Simulation summary

Compound  Symmetry  Theory  Theoretical E$_{g}$ [eV]
orthorhombic Cd$_{2}$ZnGa$_{3}$As$_{3}$S$_{3}$  No. 25  DFT (r2SCAN)  0.93